Calculated properties

compound  case  method  remark  Co 2p3/2 relative binding energy (substrate line set to zero) [eV]
Co(0001) (clean surface)  surface Co atom (bonded to H and 9 Co, and to C of the adsorbate; level with the adsorbate-free surface's top heavy atom) beside the adsorbed product of the step NMe2* → MeN=CH2* + H* (earlier: NMe2 is adsorbed alone), adsorption density 1.19 nm⁻²  RPBE ΔSCF on r2SCAN+rVV10 geometries  its lab check passed, but had no case like this; the product may have lower forms; about the mean of a spin-split line  -0.09